| Formula | Symmetry | System | Method | Remark | Result | measured |
|---|---|---|---|---|---|---|
| rock-salt zinc oxide | - | (110) surface, 12.1 Å thick film | HSE06 | - | EA 4.55 eV | ZnO (phase not stated): electron affinity 4.1 eV (from conduction band level relative to vacuum) |
| orthorhombic Pb8AuAg | C222 | - | MS2 | - | density of states within about 0.4 eV of the Fermi energy 0.465 states/eV per atom | - |
| tetragonal calcium diazenide | I4/mmm | (100) surface, 5.3 Å thick film | PBEsol | - | electron work function 2.62 eV | - |
| tetragonal Nb2ScLaO8 | I-4 | - | PBEsol | doubtful | effective mass of electrons 4.34 m_e | - |
| orthorhombic ordered Ge0.5Si0.5O2 | C2221 | - | HSE06 | - | theoretical min. direct gap 5.958 eV | - |
| TlBiS2 | R-3m | neutral S interstitial, under +1.5% of biaxial strain in the (0001) plane, 28-atom cell | HSE06@PBE | - | theoretical maximum gap around the Fermi energy 1.027 eV; theoretical energy gap between occupied and unoccupied states 1.027 eV | undoped TlBiS2 (R-3m): band gap 0.4 eV |
| monoclinic Nb3TaP3N | Pm | - | revTPSS | doubtful: it includes the strain energy of another functional's geometry | energy of mixing ΔE_mix (reference states: TaNb3N4 and TaNb3P4, both in space group Pmm2) 167.4 meV atom⁻¹ | - |
| rock-salt silver chloride | Fm-3m | - | r2SCAN | - | theoretical band-gap energy 1.48 eV | band gap 3.2 eV (rock-salt, 300 K, indirect) |
| tetragonal ordered Ga0.25Al0.75P0.5Sb0.5 | P-4m2 | neutral Ga-site vacancy, relative to the pure elements, supercell of 32 atoms | revTPSS | doubtful: it includes the strain energy of another functional's geometry | defect formation energy 1.82 eV | - |
| Mn3Sn | P63/mmc | (0001) surface, 8.5 Å film | PBEsol | - | electron work function 4.51 eV | - |
| trigonal PdTeSe | P3m1 | (11-20) surface, 7.9 Å thick film | PBE | - | surface energy γ 0.59 J/m² | - |
| ScInGaN3 | P3m1 | neutral N vacancy (next to 3 In and 3 Sc), 24-atom cell | PBEsol | - | mean outward NN displacement Δr around the defect -0.001 Å; largest atomic shift in the host crystal 0.072 Å | - |
| rhombohedral InSbSTe2 | R3m | isolated sheet, 1 monolayer | HSE06@PBE | doubtful | ionization potential 5.60 eV | - |
| monoclinic TiCdCl6 | C2 | isolated sheet, 1 monolayer | PBE+D3(BJ) | - | ionization potential 7.79 eV | - |
| Ga3Al3As4P2 | P1 | - | PBEsol | - | orientationally averaged electronic relative permittivity εr,∞ 10.66; direction-averaged n(0) 3.265 | - |
| cuprite cuprous oxide | - | (111) surface, 4.9 Å thick film | WC | - | theoretical band-gap energy 0.76 eV | bulk Cu2O (Pn-3m): band gap 2.0 eV (0 K) |